Computed values

amorphous ternary oxide containing indium and gallium in a mole ratio of 1 to 1, metal with a share of the trapped electrons at interstitial H (charge -1; with two electrons trapped on metals) by LAK ΔSCF on r²SCAN geometries (remark: not checked against measurements; a learned potential made the glass; some sites may ionize in a larger cell; most sites include a lasting rearrangement of the glass; most sites are probably less stable than at charge +1) → 1σ of the Ga 2p CLS (N = 11 sites with Ga as that atom) 0.34 eV